Simulation summary

1. Ca₂SnTe₃ in P3̄m1: MVS hole mass (harmonic mean over directions) 0.393 m_e
2. Ca2HgF6 in Immm, +2.4% biaxial strain in the (001) plane, other dimensions held: HSE06+BSE binding energy of the lowest direct exciton 1.706 eV, refractive index at 589 nm with excitons 1.659
3. Ru₂IrSi₃ in P4/mmm: HSE06 lowest optical phonon at the zone centre (negative if imaginary) 88.04 cm⁻¹
4. Ga₂PBi in P3m1: PBEsol density of states within about 0.2 eV of the Fermi level 0.180 states/eV per atom, mean Fermi velocity 3.697 10⁵ m/s
5. TiV2C in Cmcm: r2SCAN volume 11 Å³ per atom
6. Sr3In2As4 in C2/m: PET-OMat-S (machine-learned potential) volume 31 Å³ per atom
7. Rb₂ZnSiTe₄ in I4̄2m: PBE0 elastic constant C33 57.14 GPa, elastic constant C44 7.78 GPa, Poisson's ratio (Hill average) 0.263, longitudinal speed of sound in a polycrystal 2.570 km/s, transverse speed of sound in a polycrystal 1.458 km/s, elastic Debye temperature 148.1 K
8. Ta2AgPt5 in P4/mmm: SevenNet-0 (machine-learned potential) energy of formation -0.6 eV per atom